DFT results

Q: What does r2SCAN meta-GGA give for the 11 O atoms (those within 4 Å of the defect) at an O vacancy (charge 0; the missing O was bonded to 2 In and 2 Zn; nearest metals In at 2.1 Å, In at 2.1 Å, Zn at 2.5 Å, Zn at 2.6 Å and Ga at 3.7 Å) in amorphous InGaZnO4 of low density (5.24 g/cm³) (remark: not checked against measurements; a learned potential made the glass; includes a lasting rearrangement of the glass)?
A: The site-averaged initial-state O 1s CLBE shift relative to the same sites without the defect is -0.24 eV.